monoclinic C10H22Cl4Se2Sn [C2/c] was studied in r2SCAN+D3(BJ), where its calculated band gap equals 3.24 eV.

Within HSE06, Ta3NbO10 [Cm] is found to have a calculated band gap of 3.36 eV.

Within HSE06, monoclinic NiCs2IClBr2 [Pm] is found to have a calculated band gap of 2.78 eV.

Within HISS, tetragonal Ni3Pd2Fe3Mn2 [P4/mmm] (on the lattice of Mn2Fe3Co2Ni3) is found to have a calculated band gap of 0.00 eV.

Within SG4, C6H7NO3 [P21/m] is found to have a calculated band gap of 3.43 eV.

Pd4Ge [P-1] was studied in HSE06, where its calculated band gap equals 0.00 eV.

Within r2SCAN+D4, triclinic C12H14N4O6Zn [P-1] (at 0.5 GPa) is found to have a calculated band gap of 2.69 eV.

Within WC, BaCrS2 [P4/nmm] (spins parallel) is found to have a calculated band gap of 0.00 eV.

monoclinic PtSnTi2S8 [P2/m] (on the lattice of Ti2SnPtSe8) was studied in HSE06+D3(BJ), where its calculated band gap equals 0.51 eV.

tetragonal Ir8Fe [I4/mmm] was studied in TM, where its calculated band gap equals 0.00 eV.

triclinic manganese hexafluorotitanate [P-1] was studied in GW (G0W0 from r2SCAN), where its calculated band gap equals 4.72 eV.

WO2 [Pbcn] (on the lattice of SnO2) was studied in HSE06, where its calculated band gap equals 0.00 eV.